{"compound": "LuLiOSe", "space_group": "P4/nmm, No. 129", "method": "DFT (r2SCAN)", "nearest-neighbour bond length d(Lu–O) [Å]": 2.19, "nearest-neighbour bond length d(Li–Se) [Å]": 2.51}